Computed values

## Mg6S9Y2 in C2/m
DFT-HSE06 results
calculated direct band gap: 2.98 eV
density ρ: 3.00 g/cm³

## SbSe3Tl3 in P213
DFT-HSE06 results
calculated direct band gap: 1.69 eV

## RbAl(SO4)2 in P-3
DFT-HSE06 results
calculated direct band gap: 8.12 eV

## Bi2O2Te (bismuth oxytelluride) in I4/mmm
r²SCAN+D4 results
calculated direct band gap: 1.46 eV

## H6LaRh in R-3m
DFT-HSE06 results
calculated direct band gap: 2.72 eV

## BBaF2GaO3 in P63/m
DFT-HSE06 results
calculated direct band gap: 7.60 eV

## F5NiTl in C2/c
r²SCAN+U results
calculated direct band gap: 1.53 eV

## LaPTe in P21/m
DFT-HSE06 results
calculated direct band gap: 1.05 eV
density ρ: 5.86 g/cm³
energy relative to competing phases: 23 meV atom⁻¹

## zinc-blende silver(I) bromide
HSEsol results
calculated direct band gap: 2.23 eV
density ρ: 5.30 g/cm³
energy relative to competing phases: -93 meV atom⁻¹
experiment: AgBr (Fm-3m): density = 6.49 g/cm³; AgBr (phase not stated): smallest direct gap = 4.44 eV (4.2 K, exciton peak plus binding energy, optical absorption)

## BaFe2O4 in Cmc21
DFT-r2SCAN results
calculated direct band gap: 2.72 eV

## K2O3Th in Immm
DFT-PBE results
calculated direct band gap: 3.24 eV

## AuCsHg in P4/nmm
r²SCANh results
calculated direct band gap: 0.80 eV
density ρ: 8.22 g/cm³

## CN6O20Pr10Si6 in P-1
DFT-HSE06 results
remark: 4f levels left out
calculated direct band gap: 4.90 eV

## M-type lutetium tantalate
DFT-HSE06 results
calculated direct band gap: 5.91 eV
density ρ: 9.78 g/cm³
experiment: LuTaO4 (phase not stated): density = 9.75 g/cm³

## AcCuMgSe3 in Cmcm
DFT-HSE06 results
calculated direct band gap: 2.30 eV
density ρ: 6.66 g/cm³

## BGeLiO4 in I-4
DFT-HSE06 results
calculated direct band gap: 6.99 eV